When monoclinic Ag3Cu3Sn2 (#6) (under uniaxial strain of -1% in the [001] direction) is calculated with r2SCAN meta-GGA, the lattice constant a is 4.889 Å, the lattice constant b is 4.553 Å, the lattice constant c is 5.927 Å, the density is 9.460 g/cm³, the mean distance to the nearest neighbour is 2.740 Å and the shortest distance from Sn to its first shell of neighbours is 2.706 Å.
When rhombohedral ordered Sc0.4In0.4Al0.2N (#160) (biaxially strained by +2.4% in the (0001) plane) is calculated with DFT (PBEsol), the lattice constant a is 3.237 Å, the lattice constant c is 38.22 Å, the density is 5.983 g/cm³, the mean distance to the nearest neighbour is 2.240 Å, the shortest distance from In to its first shell of neighbours is 2.304 Å and the longest distance from In to its first shell of neighbours is 2.348 Å.
When K2AgLuCl6 (Fm-3m) is calculated with DFT (PBE), the lattice constant a is 10.61 Å, the density is 3.187 g/cm³, the mean distance to the nearest neighbour is 2.831 Å, the shortest distance from K to its first shell of neighbours is 3.753 Å and the longest distance from K to its first shell of neighbours is 3.753 Å.
We ran DFT (PBEsol) on tetragonal ordered Ge0.5Si0.5O2 (#113) (biaxially strained by -1.2% in the (001) plane) and found that its lattice constant a is 4.253 Å, its lattice constant c is 5.621 Å, its density is 5.379 g/cm³, its mean distance to the nearest neighbour is 1.794 Å, its shortest distance from Ge to its first shell of neighbours is 1.865 Å and its longest distance from Ge to its first shell of neighbours is 1.881 Å.
We ran DFT (PBEsol) on MgZnO2 (P3m1) (+0.5% biaxial strain in the (0001) plane) and found that its lattice constant a is 3.284 Å, its lattice constant c is 5.100 Å, its density is 4.243 g/cm³, its mean distance to the nearest neighbour is 1.977 Å, its shortest distance from Mg to its first shell of neighbours is 1.969 Å and its longest distance from Mg to its first shell of neighbours is 1.992 Å.
When orthorhombic Au4CuIn2Sn (#25) (at 8 gigapascals) is calculated with r2SCAN meta-GGA, the lattice constant a is 3.302 Å, the lattice constant b is 4.301 Å, the lattice constant c is 10.41 Å, the density is 13.47 g/cm³, the mean distance to the nearest neighbour is 2.717 Å and the shortest distance from In to its first shell of neighbours is 2.598 Å.
We ran r2SCAN meta-GGA on cubic Au8S (#216) and found that its lattice constant a is 8.934 Å, its density is 14.98 g/cm³, its mean distance to the nearest neighbour is 2.602 Å, its shortest distance from Au to its first shell of neighbours is 2.232 Å and its longest distance from Au to its first shell of neighbours is 3.253 Å.
We ran r2SCAN meta-GGA on orthorhombic ordered Ta0.2Nb0.8N (#38) and found that its lattice constant a is 2.879 Å, its lattice constant b is 2.951 Å, its lattice constant c is 25.55 Å, its density is 9.526 g/cm³, its mean distance to the nearest neighbour is 2.225 Å and its shortest distance from N to its first shell of neighbours is 2.209 Å.
We ran DFT (PBE) on trigonal Na5LiF6 (#164) and found that its lattice constant a is 3.260 Å, its lattice constant c is 16.05 Å, its density is 2.650 g/cm³ and its mean distance to the nearest neighbour is 2.299 Å.
When orthorhombic ordered In0.4Al0.6P (#44) (biaxially strained by -1% in the (100) plane) is calculated with DFT (PBEsol), the lattice constant a is 4.005 Å, the lattice constant b is 19.72 Å, the lattice constant c is 5.564 Å, the density is 3.517 g/cm³, the mean distance to the nearest neighbour is 2.381 Å and the shortest distance from P to its first shell of neighbours is 2.340 Å.
We ran DFT (PBE) on monoclinic Tl2ZnZrS4 (#12) (biaxially strained by +3% in the (001) plane) and found that its lattice constant a is 15.48 Å, its lattice constant b is 3.825 Å, its lattice constant c is 6.645 Å, its density is 5.885 g/cm³, its mean distance to the nearest neighbour is 2.672 Å and its shortest distance from Tl to its first shell of neighbours is 2.994 Å.
We ran DFT (PBEsol) on tetragonal CoNi3 (#139) and found that its lattice constant a is 3.460 Å, its lattice constant c is 6.974 Å, its density is 9.350 g/cm³, its mean distance to the nearest neighbour is 2.446 Å, its shortest distance from Co to its first shell of neighbours is 2.446 Å and its longest distance from Co to its first shell of neighbours is 2.456 Å.